When Ir2CuAl in P4/mmm is calculated with LDA, the average DOS within approximately ±0.2 eV of the Fermi level is 0.920 states/eV per atom and the mean Fermi velocity ⟨vF⟩ is 3.114 10⁵ m/s. We ran AM05+SOC on Rh4CuAl3 in Pmmm (at 1.5 GPa) and found that its average DOS within approximately ±0.2 eV of the Fermi level is 0.421 states/eV per atom. When PdCuAuIn in Pmmm (at 1.5 GPa) is calculated with vdW-DF-C09, the average DOS within approximately ±0.2 eV of the Fermi level is 0.382 states/eV per atom and the mean Fermi velocity ⟨vF⟩ is 7.468 10⁵ m/s. We ran GFN1-xTB (tight binding) on Ti3CoS6 in R-3 (remark: doubtful: it relaxed to a cell whose proportions differ from the given one's by over 8%) and found that its average DOS within approximately ±0.2 eV of the Fermi level is 1.728 states/eV per atom. We ran HSE on ZnCu2Ag in P4/mmm and found that its average DOS within approximately ±0.2 eV of the Fermi level is 0.230 states/eV per atom, its mean Fermi velocity ⟨vF⟩ is 13.02 10⁵ m/s, its VRH shear modulus G is 38.34 GPa, its polycrystalline Young's modulus (Hill) is 102.8 GPa, its c11 is 133.6 GPa and its c12 is 92.41 GPa. When Ru4Co2PdNi in Amm2 is calculated with r²SCAN, the average DOS within approximately ±0.2 eV of the Fermi level is 0.986 states/eV per atom, the spin polarization ratio near the Fermi energy is 8.61 %, the VRH shear modulus G is 112.8 GPa, the polycrystalline Young's modulus (Hill) is 293.9 GPa, the max. atomic spin moment ms is 1.851 μ_B and the Poisson's ratio (Hill) is 0.303. We ran GGA-PBEsol on LiRuPb2O6 in I4/m and found that its average DOS within approximately ±0.2 eV of the Fermi level is 0.344 states/eV per atom. When Sn6Si3C in I-4m2 (at 4 GPa) is calculated with SG4, the average DOS within approximately ±0.2 eV of the Fermi level is 0.207 states/eV per atom.